Simulation summary

MACE-MPA-0 (machine-learned potential) gives the Sr-Mg-In-Ag compound SrMgInAg (#139) (remark: doubtful: the cell and its end members may not have kept one structure) an energy of mixing from SrMg2Ag and SrIn2Ag in the P4/mmm structure of -24.06 meV/atom.